Computed values

An O atom (bonded to 2 In and 1 Zn; 3.16 Å from the defect) at an O vacancy holding one H (charge -1; as H on metal; the missing O was bonded to 2 In and 2 Ga; nearest metals Ga at 1.8 Å, Ga at 2.3 Å, In at 2.5 Å, Zn at 3.4 Å and In at 3.5 Å) in amorphous InGaZnO<sub>4</sub> quenched at 270 K/ps was studied in HSE06 on r2SCAN geometries (remark: such values missed their lab check; a learned potential made the glass; the structure isn't a minimum in HSE06; it may ionize in a larger cell; metals trap two of the electrons, and in HSE06 such forms are almost never as stable as charge +1; includes a lasting rearrangement of the glass), where its nuclear quadrupole coupling constant C_Q of ¹⁷O equals 5.32 MHz.